HSE06 run on FePtSnO6 (P42nm) finished: calculated band-gap energy = 0.81 eV
r2SCAN run on Ca₂GaSi (P2₁/m) finished: mean net atomic charge of Ca from Bader analysis = 1.36 e, mean net atomic charge of Ga from Bader analysis = -1.14 e, mean net atomic charge of Si from Bader analysis = -1.57 e